crystal  symmetry  case  functional  surface energy [J/m2]
rhombohedral Bi5 O1 Pb15 Tl7  R3m, #160  (01-12) slab  r2SCAN+rVV10  0.44